Tl3Br2I in P-6m2, +1% uniaxial strain along [0001] by AM05 -> mean electronic relative permittivity 5.484, long-wavelength refractive index (mean over directions) 2.342
Ir2PtNiSi4 in Amm2, No. 38, biaxially strained by -1.2% in the (010) plane by PBEsol -> lattice constant a 3.524 Å, lattice constant b 5.996 Å, lattice constant c 9.883 Å, density 11.94 g/cm³, mean distance to the nearest neighbour 2.379 Å, shortest distance from Ir to its first shell of neighbours 2.429 Å
InGaAsN in I2_12_12_1, No. 24 by SevenNet-l3i5 (machine-learned potential) -> energy of formation -0.05 eV/atom
ZrFe2C in Fm-3m, No. 225 by PBE -> calculated band gap 0.00 eV
TiNbGe4 in F222, -1.5% biaxial strain in the (001) plane by PBEsol -> volume 15.8 Å³/atom
HfGeSi2O8 in Cmm2, No. 35 by MACE-MPA-0 (machine-learned potential) -> volume 9.5 Å³/atom
ordered Cd0.75Hg0.25Se0.5Te0.5 in Pmm2, No. 25 by PBE+D3 -> bulk modulus 45 GPa
ordered Hf0.5Ti0.5O2 in P-4m2, No. 115, in the HfZrO4 lattice by revPBE -> calculated smallest direct gap 2.234 eV
TaSi3C4 in P3m1, No. 156, [11-20] axis strained uniaxially by -1.5% by r2SCAN -> calculated band gap 0.00 eV
ordered Sn0.5Ge0.5 in Imm2, No. 44, biaxially strained by -1.2% in the (100) plane by GFN1-xTB (tight binding) -> energy relative to the unstrained cell 1.246 meV/atom, mean in-plane stress, positive in tension -0.590 GPa
ordered W0.5Mo0.5Ni3 in P-6m2, No. 187 by MACE-MPA-0 (machine-learned potential) -> energy of formation -0.06 eV/atom
ordered Hf0.2Zr0.8S2 in R-3m, No. 166 by PBE -> calculated band gap 0.00 eV